Computed values

## amorphous In-Ga-Zn oxide (In:Ga:Zn = 1:2:1), Ga atom (neighbours O at 1.80, 1.81 and 1.83 Å; nearest metal In at 2.79 Å; 1.89 Å from the defect) with the most spin in its sphere at an O vacancy (charge +1; the missing O was bonded to 1 In, 1 Ga and 1 Zn; nearest metals Ga at 1.9 Å, In at 2.1 Å, Zn at 2.1 Å, Zn at 3.4 Å and Ga at 3.5 Å)
LAK on r2SCAN geometries results
remark: not checked against measurements; a learned potential made the glass; the isotropic part lacks core polarization; this form is never the stable one in HSE06
isotropic hyperfine coupling a_iso of gallium-69: 862 MHz
⁶⁹Ga principal hyperfine coupling (smallest in magnitude): 808 MHz
principal value of A(⁶⁹Ga) with the second-largest magnitude: 811 MHz
largest-magnitude ⁶⁹Ga A-tensor principal component: 966 MHz

## CH3C(O)CHC(CH2)O(ads) → CH3C(CH)O(ads) + CH2CO(ads) on RhSi(011) with Si termination, MnP structure type, axes b < a < c
RPBE//rev-vdW-DF2 results
remark: not checked against measurements
reaction energy relative to isolated adsorbed species, without coadsorbate interactions: 0.26 eV

## Pca2₁ HfO2 with 6.25% Si on the cation sites, (111)-oriented film, ε = +1% (biaxial), one Hf30Si2O64 special quasirandom structure, monodomain, x1 along the long cell axis, x3 along P referenced to fluorite
r2SCAN+rVV10 results
remark: not checked against measurements
C44: 86 GPa
C55: 27 GPa
C66: 95 GPa

## a-HfO2 (6.7 OH/nm²), reaction O-H* + Ru(tmm)(CO)3 → O-Ru(CO)3(tmm·H)* (Ru(tmm)(CO)3 = tricarbonyl(trimethylenemethane)ruthenium) at a full inhibitor layer of trimethoxy(propyl)silane (bound by Si(nPr)(OMe)3 + H* → SiC5H13O2* + CH4O; 2.5 per nm²), less one molecule per cell,, surface cell area 1.19 nm²
HSE06-D3(BJ)//r2SCAN+rVV10 results
remark: not checked against measurements; one patch of a glass that a learned potential made; other bonds change too
adsorbed-product state energy with respect to the isolated reactants: -0.89 eV

## Rh_W in free-standing monolayer 2H-WSe2
rev-vdW-DF2 results
remark: such values missed their lab check
(-1/0) acceptor level above the valence band: 1.05 eV
(-1/0) acceptor level below the conduction band: 0.54 eV
charge-state transition energy E(0/-1) on the absolute vacuum scale: -4.26 eV
(-2/-1) double acceptor level above the valence band: 2.12 eV
(-2/-1) double acceptor level below the conduction band: -0.52 eV
charge-state transition energy E(-1/-2) on the absolute vacuum scale: -3.19 eV

## splitting of adsorbed SiH3CH3 into adsorbed SiH2CH3 and one hydrogen adatom on the silicon-terminated (210) face of TiSi (axis lengths b < c < a)
RPBE//rev-vdW-DF2 results
remark: not checked against measurements
reaction energy relative to isolated adsorbed species, without coadsorbate interactions: -0.12 eV

## a-GaZnO (Ga:Zn = 1:2), O atom (bonded to 1 Ga and 3 Zn; 3.97 Å from the defect) at an O vacancy (charge +2; the missing O was bonded to 4 Zn; nearest metals Zn at 2.2 Å, Zn at 2.6 Å, Zn at 3.0 Å, Ga at 3.1 Å and Zn at 3.2 Å)
HSE06 on r2SCAN geometries results
remark: such values missed their lab check; a learned potential made the glass
¹⁷O quadrupole coupling constant (C_Q): -2.22 MHz

## atomic O adlayer on Ni(111), supercell area of 0.85 nm²
harmonic free energies on optB88-vdW//rev-vdW-DF2 results
remark: not checked against measurements; rough, and ignores reactions; a lower bound, as no denser layer was counted
thermodynamic equilibrium coverage (T = 200 °C, p = 10 Pa O2): 11.8 per nm²
thermodynamic equilibrium coverage (T = 300 °C, p = 10 Pa O2): 11.8 per nm²

## tetragonal (P42/nmc) Hf0.5Zr0.5O2 with Er on 6.25% of the cation sites and compensating vacancies on 1.56% of the O sites, clamped to the polar phase's (001) plane at -2% biaxial strain, in its own lowest orientation, one quasi-random Hf15Zr15Er2O63 cell
LDA results
remark: not checked against measurements
shortest cell edge in the pseudocubic setting: 4.911 Å
b_pc (a_pc ≤ b_pc ≤ c_pc): 5.072 Å
longest edge of the pseudocubic cell: 5.102 Å

## bare Mo(110), reaction C6H17N2Si* + H2O → SiMe2(NMe2)2 + OH* at a full inhibitor layer of bis(dimethylamino)dimethylsilane (bound by SiMe2(NMe2)2 → SiC6H17N2* + ½ H2; 2.0 per nm²), 1.54 nm² cell, gas at 10 Pa
transition-state theory on optB88-vdW//r2SCAN+rVV10 results
remark: r2SCAN+rVV10 missed its lab check on layers' densities and losses; other bonds change too
log10(k_rev/s⁻¹) at 250 °C: 1.0
Arrhenius activation energy for product desorption into the gas phase at 250 °C: 0.96 eV
log10(k_des/s⁻¹) of the gaseous product at 250 °C: 11.9

## reaction Al(acac)(CH3)2* → Al(CH3)2* + acac* on Ru(0001), acac: acetylacetonate
optB88-vdW//rev-vdW-DF2 results
remark: the same calculation in rev-vdW-DF2 missed its lab check; only an estimate, as no saddle converged; further bonds break past the saddle
transition-state energy referenced to the vapour-phase reactant: -1.04 eV

## Ti(NH2)CpCl adsorbed on N/Ti-terminated TiN(100)
r2SCAN+rVV10//rev-vdW-DF2 results
remark: the same calculation in rev-vdW-DF2 missed its lab check
energy of formation from Ti(s), CH4(g), HCl(g), NH3(g) and H2(g): 0.99 eV

## H-terminated Si(100)-(2×1), one H per dimer atom, etch step (*Si)SiF3 + HCl(g) → *SiH + SiClF3(g) (HCl breaking the last Si-Si back bond; once the site has reacted with 2 HF), 1.18 nm² supercell
r2SCAN+rVV10 results
remark: other bonds change too; the product probably lies well above its usual form
zero-point energy correction to the reaction energy, from separated reactants to separated products: 0.06 eV

## monoclinic ZrO2 (P21/c), Zr-site vacancy (V_Zr), spin magnetic moments of 1 and 0 μB in charge states -1 and -2, respectively, metastable in charge state -1
DD-r2SCAN results
remark: one charge is never the lowest (negative U); such barriers missed their lab check, and real ones can be far lower
classical electron capture barrier at charge -1 from the configuration coordinate diagram: 1.07 eV
Marcus barrier for electron capture in charge state -1: 0.62 eV

## amorphous In-Ga oxide (In:Ga = 3:1), O atom (bonded to 2 In and 1 Ga at 1.93 to 2.10 Å), defect-free, quenched sample 2
r2SCAN results
remark: such values missed their lab check; a learned potential made the glass
¹⁷O quadrupole coupling constant (C_Q): 2.78 MHz
quadrupole asymmetry parameter η: 0.06

## amorphous InGaZnO4, In atom (with a share of the trapped electrons; neighbours O at 2.17, 2.20, 2.22 and 2.25 Å; nearest metal In at 2.84 Å; 2.03 Å from the defect) at an O vacancy (charge 0; the missing O was bonded to 2 In, 1 Ga and 1 Zn; nearest metals In at 2.0 Å, In at 2.1 Å, Ga at 2.4 Å, Zn at 2.4 Å and In at 3.2 Å)
r2SCAN results
remark: such values missed their lab check, which had only other elements; a learned potential made the glass; the sign means little, as η is near 1
¹¹⁵In quadrupole coupling C_Q (eQV_zz/h): 196 MHz
quadrupole asymmetry parameter η: 0.98